Simulation summary

amorphous MgAl2O4, one He atom, at one cell's bottleneck, in a ring of 3 Al, 1 Mg and 4 O atoms, centred 1.67 Å from the nearest atom of the undisturbed glass, closest contact He to Al 2.06 Å, at the transition state | r²SCAN+rVV10 (remark: a learned potential made the glass) | harmonic wavenumber of the guest with the glass held still (highest mode): 780 cm-1 | harmonic wavenumber of the guest with the glass held still (2nd highest mode): 400 cm-1
amorphous-phase GeSe2, one H2O molecule, guest stationary in the most stable position of one cell, its centre 2.98 Å from the nearest atom of the empty glass, nearest guest–host pair H–Se at 2.59 Å | r²SCAN+rVV10 (remark: a learned potential made the glass) | harmonic wavenumber of the guest with the glass held still (7th highest mode): 160 cm-1 | harmonic wavenumber of the guest with the glass held still (8th highest mode): 90 cm-1 | harmonic wavenumber of the guest with the glass held still (9th highest mode): 70 cm-1
amorphous-phase Al2SiO5, one Kr atom, at one cell's bottleneck, in a ring of 4 Al, 2 Si and 6 O atoms, centred 1.37 Å from the nearest atom of the undisturbed glass, closest contact Kr to Al 2.60 Å, at the transition state | r²SCAN+rVV10 (remark: a learned potential made the glass; bonds of the glass change) | harmonic wavenumber of the guest with the glass held still (highest mode): 220 cm-1 | harmonic wavenumber of the guest with the glass held still (2nd highest mode): 160 cm-1
amorphous GeSe, one H2 molecule, at one cell's lowest site, centred 2.36 Å from the nearest atom of the undisturbed glass, closest contact H to Se 2.84 Å, at rest | r²SCAN+rVV10 (remark: a learned potential made the glass; bonds of the glass change) | harmonic wavenumber of the guest with the glass held still (highest mode): 4280 cm-1 | harmonic wavenumber of the guest with the glass held still (2nd highest mode): 420 cm-1 | harmonic wavenumber of the guest with the glass held still (3rd highest mode): 300 cm-1 | harmonic wavenumber of the guest with the glass held still (4th highest mode): 260 cm-1 | harmonic wavenumber of the guest with the glass held still (5th highest mode): 240 cm-1 | harmonic wavenumber of the guest with the glass held still (6th highest mode): 180 cm-1
amorphous MgSiO3, one Kr atom, at one cell's lowest site, centred 2.69 Å from the nearest atom of the undisturbed glass, closest contact Kr to O 2.85 Å, at rest | r²SCAN+rVV10 (remark: a learned potential made the glass; bonds of the glass change; counted from a lower form of the glass) | harmonic wavenumber of the guest with the glass held still (highest mode): 120 cm-1 | harmonic wavenumber of the guest with the glass held still (2nd highest mode): 70 cm-1 | harmonic wavenumber of the guest with the glass held still (3rd highest mode): 30 cm-1
amorphous Si44O66 (SiOₓ, x = 1.5), one He atom, guest stationary in the most stable position of one cell, its centre 2.85 Å from the nearest atom of the empty glass, nearest guest–host pair He–O at 2.87 Å | r²SCAN+rVV10 (remark: the glass is a bond-switching model) | harmonic wavenumber of the guest with the glass held still (highest mode): 160 cm-1 | harmonic wavenumber of the guest with the glass held still (2nd highest mode): 100 cm-1 | harmonic wavenumber of the guest with the glass held still (3rd highest mode): 70 cm-1
amorphous-phase GeS2, one Cl2 molecule, at one cell's bottleneck, in a ring of 9 Ge and 9 S atoms, centred 2.16 Å from the nearest atom of the undisturbed glass, closest contact Cl to S 3.08 Å, at the transition state | r²SCAN+rVV10 (remark: a learned potential made the glass; for the intact gas, which may also react with the glass; one of the path's saddles is unconfirmed, so the barrier may be too low) | harmonic wavenumber of the guest with the glass held still (highest mode): 510 cm-1 | harmonic wavenumber of the guest with the glass held still (2nd highest mode): 150 cm-1 | harmonic wavenumber of the guest with the glass held still (3rd highest mode): 120 cm-1 | harmonic wavenumber of the guest with the glass held still (4th highest mode): 90 cm-1 | harmonic wavenumber of the guest with the glass held still (5th highest mode): 70 cm-1
amorphous SiBCN with 8% H (modelled as Si28B24N54C8H10), one Xe atom, at one cell's lowest site, centred 3 Å from the nearest atom of the undisturbed glass, closest contact Xe to H 3.03 Å, at rest | r²SCAN+rVV10 (remark: the glass is a bond-switching model) | harmonic wavenumber of the guest with the glass held still (highest mode): 90 cm-1 | harmonic wavenumber of the guest with the glass held still (2nd highest mode): 60 cm-1 | harmonic wavenumber of the guest with the glass held still (3rd highest mode): 40 cm-1
amorphous Na2Si2O5, one H2 molecule, at one cell's bottleneck, in a ring of 2 Na, 3 Si and 5 O atoms, centred 1.74 Å from the nearest atom of the undisturbed glass, closest contact H to O 2.01 Å, at the transition state | r²SCAN+rVV10 (remark: a learned potential made the glass; bonds of the glass change) | harmonic wavenumber of the guest with the glass held still (highest mode): 4330 cm-1 | harmonic wavenumber of the guest with the glass held still (2nd highest mode): 770 cm-1 | harmonic wavenumber of the guest with the glass held still (3rd highest mode): 710 cm-1 | harmonic wavenumber of the guest with the glass held still (4th highest mode): 580 cm-1 | harmonic wavenumber of the guest with the glass held still (5th highest mode): 370 cm-1
amorphous-phase CaMgSi2O6, one H2O molecule, saddle point at a single cell's diffusion bottleneck, whose center is 1.93 Å from the closest atom of the guest-free glass, closest contact d(H–O) = 1.53 Å | r²SCAN+rVV10 (remark: a learned potential made the glass; bonds of the glass change; for the intact gas, which may also react with the glass; a lower path may be missing) | harmonic wavenumber of the guest with the glass held still (highest mode): 3060 cm-1 | harmonic wavenumber of the guest with the glass held still (2nd highest mode): 2640 cm-1 | harmonic wavenumber of the guest with the glass held still (3rd highest mode): 1570 cm-1 | harmonic wavenumber of the guest with the glass held still (4th highest mode): 1030 cm-1 | harmonic wavenumber of the guest with the glass held still (5th highest mode): 980 cm-1 | harmonic wavenumber of the guest with the glass held still (6th highest mode): 840 cm-1
amorphous-phase Hf2Si2O5N2, one N2 molecule, guest stationary in the most stable position of one cell, its centre 3.06 Å from the nearest atom of the empty glass, nearest guest–host pair N–Hf at 2.63 Å | r²SCAN+rVV10 (remark: a learned potential made the glass) | harmonic wavenumber of the guest with the glass held still (highest mode): 2490 cm-1 | harmonic wavenumber of the guest with the glass held still (2nd highest mode): 210 cm-1 | harmonic wavenumber of the guest with the glass held still (3rd highest mode): 180 cm-1 | harmonic wavenumber of the guest with the glass held still (4th highest mode): 130 cm-1 | harmonic wavenumber of the guest with the glass held still (5th highest mode): 120 cm-1 | harmonic wavenumber of the guest with the glass held still (6th highest mode): 90 cm-1
amorphous-phase TiSi2O6, one Ar atom, guest stationary in the most stable position of one cell, its centre 3.26 Å from the nearest atom of the empty glass, nearest guest–host pair Ar–O at 3.33 Å | r²SCAN+rVV10 (remark: a learned potential made the glass; bonds of the glass change) | harmonic wavenumber of the guest with the glass held still (highest mode): 70 cm-1 | harmonic wavenumber of the guest with the glass held still (2nd highest mode): 50 cm-1 | harmonic wavenumber of the guest with the glass held still (3rd highest mode): 30 cm-1
amorphous-phase HfAl2O5, one triplet O2 molecule, at one cell's bottleneck, in a ring of 6 Al, 1 Hf and 7 O atoms, centred 1.85 Å from the nearest atom of the undisturbed glass, closest contact O to O 2.13 Å, at the transition state | r²SCAN+rVV10 (remark: a learned potential made the glass; bonds of the glass change; the search can miss sites where the gas takes an electron or reacts; for the intact gas, which may also react with the glass; the gas is partly an ion, which semilocal DFT favours; some of the gas's spin passes to the glass; one of the path's saddles is unconfirmed, so the barrier may be too low; a lower path may be missing) | harmonic wavenumber of the guest with the glass held still (highest mode): 1170 cm-1 | harmonic wavenumber of the guest with the glass held still (2nd highest mode): 450 cm-1 | harmonic wavenumber of the guest with the glass held still (3rd highest mode): 330 cm-1 | harmonic wavenumber of the guest with the glass held still (4th highest mode): 270 cm-1 | harmonic wavenumber of the guest with the glass held still (5th highest mode): 230 cm-1
amorphous-phase Nb2O5, one H2O molecule, guest stationary in the most stable position of one cell, its centre 2.4 Å from the nearest atom of the empty glass, nearest guest–host pair H–O at 1.64 Å | r²SCAN+rVV10 (remark: a learned potential made the glass; for the intact gas, which may also react with the glass) | harmonic wavenumber of the guest with the glass held still (highest mode): 3330 cm-1 | harmonic wavenumber of the guest with the glass held still (2nd highest mode): 3200 cm-1 | harmonic wavenumber of the guest with the glass held still (3rd highest mode): 1560 cm-1 | harmonic wavenumber of the guest with the glass held still (4th highest mode): 810 cm-1 | harmonic wavenumber of the guest with the glass held still (5th highest mode): 690 cm-1 | harmonic wavenumber of the guest with the glass held still (6th highest mode): 640 cm-1